First-principles data

Compound; Case; Method; Remark; Substitution energy [eV]
2H-stannic sulfide; substitutional Ag impurity at the Sn site (Ag_Sn), 1 out of 9; PET-OMat-S (machine-learned potential); doubtful: it includes the strain energy of another functional's geometry; 2.72